Task: estimate the DFT (r2SCAN) result for S-site P in Li$_{2}$PbSnS$_{2}$Se$_{2}$ in C2, #5 (site fraction 1/8).
Answer: substitution energy 2.58 eV

Q: What does PET-MAD-S 1.6 (machine-learned potential) give for Ba-site Ca in BaCoSi$_{2}$ in Pmmn, #59 (site fraction 1/8)?
A: The substitution energy is 0.33 eV.

Q: What does hybrid DFT (HSE06) give for N substituting for O (site 2 of 3) in Ag6Mo2O7F3Cl in P3m1 (1 in 14) (remark: doubtful: it includes the strain energy of another functional's geometry)?
A: The substitution energy is 4.93 eV.

Q: What does DFT (PBEsol) give for O-site N in antiperovskite Rb$_{3}$AuO (site fraction 1/7)?
A: The substitution energy is 5.01 eV.

Task: estimate the hybrid DFT (HSE06) result for Fe-site Cu (site 1 of 3) in FeGa in R-3m, #166 (site fraction 1/13).
Answer: substitution energy 0.86 eV

Q: What does r²SCAN+D3(BJ)-ATM give for Se-site P (site 2 of 5) in Zn$_{7}$Se$_{5}$Te$_{2}$ in R3m, #160 (site fraction 1/15)?
A: The substitution energy is 1.74 eV.

Task: estimate the GAM result for Hf substituting for Ta (15-fold site) in Ta3GaC in Cmcm (1 in 18) (remark: doubtful: it includes the strain energy of another functional's geometry).
Answer: substitution energy -0.14 eV

Task: estimate the DFT (r2SCAN) result for Se-site Te in Ni$_{3}$In$_{2}$Se$_{2}$ shandite (site fraction 1/8).
Answer: substitution energy 0.87 eV

Task: estimate the r²SCAN+SOC result for Ba-site Sr in BaPtZn in P6$_{3}$/mmc, #194 (site fraction 1/8).
Answer: substitution energy -0.07 eV

Q: What does mBEEF give for Sc-site Cd in cubic ScN (site fraction 1/27) (remark: doubtful: it includes the strain energy of another functional's geometry)?
A: The substitution energy is 6.65 eV.

Task: estimate the DFT (r2SCAN) result for Ti-site In in ZrTiSeTe$_{3}$ in Pm, #6 (site fraction 1/4) (remark: doubtful: it includes the strain energy of another functional's geometry).
Answer: substitution energy 2.18 eV

Task: estimate the hybrid DFT (HSE06) result for N substituting for O (3-fold site) in BaV3O8 in R-3 (1 in 24).
Answer: substitution energy 3.75 eV